crystal & symmetry & method & remark & result \\
\hline
chalcopyrite CuGaSe2 & I-42d & r2SCAN+rVV10 & - & energy to give off solid Se 0.89 eV per Se atom; mass that the first step gives off as Se 33.9 % \\
InSbSe$_3$ & Pnma & r2SCAN+rVV10 & - & energy to give off solid Se 0.52 eV per Se atom; mass that the first step gives off as Se 25.0 % \\
MoSbSe$_2$ & P3m1 & r2SCAN+rVV10 & the crystal is unstable & energy to give off solid Se 0.59 eV per Se atom \\
BaCuScSe$_3$ & Cmcm & r2SCAN meta-GGA & - & energy to give off solid Se 1.17 eV per Se atom; mass that the first step gives off as Se 8.2 % \\